Computed values

When TiSi₂ growth on silicon-terminated C49-TiSi₂(021) (indexed with a < c < b) by thermal ALD with sequential TiCl₄ and SiH₄ pulses (doses: 10 Pa for 2 s then 100 Pa for 10 s, with 5 s purges) is calculated with a mean-field microkinetic model on rev-vdW-DF2 (worse than guessing on published processes) (remark: this model missed its lab check; some by-products' volatility is assumed; no growth of TiSi2; that may be false, as this functional puts deposition too far uphill), the net Si growth per cycle (100 °C) is 0.00 atoms/nm², the net Ti growth per cycle (100 °C) is 0.00 atoms/nm², the net Si growth per cycle (200 °C) is 0.019 atoms/nm² and the net Ti growth per cycle (200 °C) is 0.0096 atoms/nm².